ordered SnS1.5Te0.5 (P3m1), Va_Sn^0 (next to 6 S), 24 atoms/cell by r2SCAN+D3(BJ) (remark: doubtful: the cell, or its vacuum, may be too small for this result) => mean outward shift of the defect site's first shell of neighbours 0.005 Å, largest shift of a host atom 1.746 Å
TiNbCu2 (P2/m), (100) surface, 9.6 Å film by PBEsol => density of states within about 0.2 eV of the Fermi level 1.083 states/eV per atom
ordered Ge0.5Si0.5O2 (Cmmm), (010) surface, 12.3 Å thick by PET-MAD-S 1.6+D3(BJ) (machine-learned potential) => surface energy 1.47 J/m²
ordered ZnTe0.5S0.5 (P-4m2) by PBEsol => volume 23.4 Å³ per atom
ordered Zr0.5Ti0.5N (Pmmn), (010) surface, 4.5 Å thick by PBEsol => density of states within about 0.2 eV of the Fermi level 0.485 states/eV per atom
ordered Sn0.5Si0.5O2 (C222_1) by PBEsol => lattice constant a 7.230 Å, lattice constant b 7.252 Å, lattice constant c 7.477 Å, density 3.572 g/cm³, mean distance to the nearest neighbour 1.685 Å, mean distance from Sn to its 4 nearest neighbours 1.942 Å
ZrSi2N4 (Cc) by GFN1-xTB (tight binding) => calculated band gap 1.61 eV
NbRu2Al (Fm-3m) by PBEsol => density of states within about 0.4 eV of the Fermi level 0.118 states/eV per atom
MnNi2Ge2 (Cmcm), (001) surface, 9.6 Å thick by LDA (remark: doubtful) => mean distance to the nearest neighbour 2.297 Å, distance between the film's outermost nuclei 7.715 Å, shortest distance between two atoms 2.256 Å
Ru (Fm-3m), (111) surface, 13.0 Å thick by MACE-MPA-0 (machine-learned potential) => surface energy 2.31 J/m²
bct In, (001) surface, 20.2 Å thick by PBEsol (remark: doubtful) => density of states within about 0.2 eV of the Fermi level 0.411 states/eV per atom
ZrTaB2 (R-3m), (10-10) surface, 4.8 Å thick by PBE => density of states within about 0.2 eV of the Fermi level 0.681 states/eV per atom
ordered In0.5Ga0.5N (P3m1), Va_N^0 (site 5 of 6), 36 atoms/cell by LDA => mean outward shift of the defect site's first shell of neighbours -0.079 Å, largest shift of a host atom 0.168 Å
TiSi2, (001) slab, thickness ~9 Å, Ta replacing the outermost Ti atoms by LDA => density of states within about 0.2 eV of the Fermi level 0.682 states/eV per atom
ordered WS0.5Se1.5 (C2/m), 2D slab, thickness of 2 layers by PBE+D3(BJ) => ionization potential 5.23 eV
PbGeO3 (C2/m) by PBEsol => hole mass (harmonic mean over directions) 0.594 m_e, shear modulus (Hill average) 18.81 GPa, Young's modulus (Hill average) 52.21 GPa, Poisson's ratio (Hill average) 0.388, longitudinal speed of sound in a polycrystal 3.606 km/s
LaI2 (I4/mmm), sheet, 1 layer by PBEsol+D3(BJ) => density of states within about 0.2 eV of the Fermi level 0.382 states/eV per atom
K3Mo2O7I (P63/mmc), W substituting for Mo, 1 in 4 by PBEsol => calculated widest gap near the Fermi level 2.857 eV, calculated gap between filled and empty levels 2.857 eV
Al2PBi (R3m) by PET-MAD-S 1.6 (machine-learned potential) => volume 25.9 Å³ per atom
Si3Ge2Sn (Cm) by PET-OMat-S (machine-learned potential) => bulk modulus 65 GPa
c-BN, (110) surface, 6.4 Å thick by LAK (remark: doubtful: it includes the strain energy of another functional's geometry) => surface energy 2.87 J/m²
Nb6AlIr (Pm-3) by PBEsol => density of states within about 0.4 eV of the Fermi level 0.899 states/eV per atom, shear modulus (Hill average) 95.18 GPa, Young's modulus (Hill average) 247.1 GPa, highest zone-centre vibration of the computed cell 306.2 cm⁻¹, energy of mixing from Nb3Ir and Nb3Al in the Pm-3n structure -29.77 meV/atom, Poisson's ratio (Hill average) 0.298
Zr2Fe (I4/mcm), (101) surface, 8.3 Å thick by LDA => work function 3.97 eV
BiSb3Se2Te4 (R3m), Sn_Sb (site 1 of 3), 16.7% Sn doping by PBE+D3(BJ) => lattice constant a 4.200 Å, lattice constant c 58.87 Å, mean distance from the doped site to its 6 nearest neighbours 3.054 Å, change in volume per atom -0.462 %